DFT results

monoclinic ErAgW2O8 (No. 12) by revPBE0 -> calculated gap between filled and empty levels 5.211 eV, largest spin moment on one atom 2.958 μB
monoclinic Sr2CoReO6 (No. 14), Vac_Re⁰ defect, supercell of 40 atoms by WC (remark: not the ground state) -> calculated gap between filled and empty levels 0.000 eV
monoclinic Ga5AlAs2Sb4 (No. 6) by DFT (LDA) -> calculated gap between filled and empty levels 0.038 eV
MgCrGaS4 (Imma), Br substituting for S (next to 1 Cr, 2 Ga and 1 Mg), 1 in 16 by DFT-HSE06 -> calculated gap between filled and empty levels 0.874 eV, largest spin moment on one atom 3.611 μB